H-covered diamond (110) surface, reaction H* + H* → H2(g) (recombinative desorption) at two bonded surface atoms (C-H and C-H), 1.07 nm² slab cell by r2SCAN+rVV10 (remark: its electronic state is in doubt; the saddle may be that of another motion) → d(H–H) at the TS (bond formed) 1.98 Å, R(C-H) in the transition-state geometry, shorter of the two bonds broken 1.10 Å, R(C-H) in the transition-state geometry, longer of the two bonds broken 3.12 Å, lower bound on ν‡ (imaginary mode, absolute value) 224 cm^-1
H-covered Si(110), reaction H* + H* → H2(g) (recombinative desorption) at two top atoms that face each other across a trough (Si-H and Ge-H), 1.25 nm² cell by r2SCAN+rVV10 → d(H–H) at the TS (bond formed) 0.77 Å, TS bond length of the Si–H bond that is cleaved 2.48 Å, TS bond length of the Ge–H bond that is cleaved 2.52 Å, lower bound on ν‡ (imaginary mode, absolute value) 265 cm^-1